P-doped silica glass (PSG, atomic P/Si = 1/8, Si32P4O74 supercell), one HF molecule, at rest in the lowest-energy site of one cell, centered 2.35 Å from the nearest atom of the pristine glass, shortest contact H–O 1.47 Å by r²SCAN+rVV10 (remark: the glass is a bond-switching model) → Bader charge q_mol of the molecule -0.06 e, length of the intramolecular bond (r_intra) 0.978 Å, Δr_max of the host atoms 0.26 Å, glass strain energy 0.13 eV
gas-phase reaction Si(NEt2)(OMe)3 → Si(OMe)3 + NEt2 by ωB97M(2)//PBE0-D3(BJ) (remark: not checked against measurements) → BDE at 298 K 429.6 kJ mol⁻¹
polar Pca2₁ HfO2 containing Ba on 6.25% of cation sites together with compensating O-site vacancies on 3.12% of O sites, biaxially strained (+2%) (001) film, one Hf30Ba2O62 special quasi-random supercell, monodomain state, direction 1 the long axis and direction 3 the polar axis, with P measured from fluorite by r²SCAN (remark: not checked against measurements) → C11 156 GPa, C22 293 GPa, C33 313 GPa, C23 80 GPa, C13 35 GPa, C12 25 GPa
N-terminated (10-11) surface of ε-phase TaN with a layer of adsorbed I atoms, A = 1.12 nm² by optB88-vdW//rev-vdW-DF2 (remark: not checked against measurements) → ΔEf per adsorbate at 0.9 nm^-2 vs. I2(g), mean -2.72 eV, ΔEf per adsorbate at 1.8 nm^-2 vs. I2(g), mean -2.74 eV, ΔEf per adsorbate at 2.7 nm^-2 vs. I2(g), mean -2.74 eV, ΔEf per adsorbate at 3.6 nm^-2 vs. I2(g), mean -2.75 eV, ΔEf per adsorbate at 4.5 nm^-2 vs. I2(g), mean -2.44 eV, ΔEf per adsorbate at 5.4 nm^-2 vs. I2(g), mean -2.23 eV
CH2C(CH2)NH* → CH2C(CH2)N* + H* step on the Ni-terminated δ-Ni2Si(100) slab (axes b < a < c) by optB88-vdW//rev-vdW-DF2 (remark: the same calculation in rev-vdW-DF2 missed its lab check) → activation energy (Ea) relative to the adsorbed reactant state 1.12 eV
rupture of the Ge–H bond in GeH(GeH3)2-H (a cluster representing germanium) on reaction with OH⁻ in aqueous medium, no further explicit waters, etchant at 1 mol/L, direct path with no adduct by ωB97M-V/C-PCM//B3LYP-D4 (remark: this method missed its lab check; with so few waters the separated reactants lie too high, so the etchant seems too reactive) → free energy of the pre-reaction complex with respect to the isolated reactants at 25 °C 16.1 kJ mol⁻¹, Gibbs energy with respect to the infinitely separated reactants of the intermediate with the bond cleaved and a new group attached to the centre at 25 °C 36.0 kJ mol⁻¹, ΔG of TS2 vs. separated reactants (H transfer, 25 °C) 40.5 kJ mol⁻¹, free energy of the product complex with respect to the isolated reactants at 25 °C -3.8 kJ mol⁻¹
GaAs, (V_As + C_As) complex, most stable geometry for each charge state by DD-r²SCAN → relaxation volume for q = +2, EF at the VBM -5.5 Å^3, relaxation volume at charge +2, Fermi level at the bottom of the conduction band 31.0 Å^3, lowest (most negative or least positive) strain derivative of the formation energy among defect orientations, (001) biaxial tension, charge state +2, Fermi level at the valence band maximum -3 meV/%, upper bound over defect orientations of the formation energy change per unit tensile biaxial strain in the (001) plane, charge +2, Fermi level at VBM 46 meV/%, strain derivative of the defect formation energy for uniaxial stress along [110] (tensile strain positive), charge state +2, EF at the VBM, minimum over defect orientations -21 meV/%, strain coefficient of the formation energy (tension positive) for uniaxial loading along [110] with free lateral relaxation, most positive over orientations, charge +2, Fermi level at EV 25 meV/%
ZrSi2 [Cmcm], substitutional Zr on the Si sublattice paired with a single Si vacancy by GGA-PBEsol (remark: the same calculation in r2SCAN missed its lab check on diffusion in compounds; a lower path may exist) → migration barrier along the a axis 2.30 eV, activation energy for diffusion along a (formation + migration), stoichiometric crystal at 300 °C 6.54 eV, migration energy along the b axis 2.49 eV, Qb (formation plus migration), stoichiometric composition at 300 °C 6.73 eV